When B2 VRu (space group Pm-3m, No. 221) is calculated with DFT-LDA, the DOS near E_F (about ±0.2 eV) is 1.554 states/eV per atom and the mean magnitude of the group velocity on the Fermi surface is 3.135 10⁵ m/s.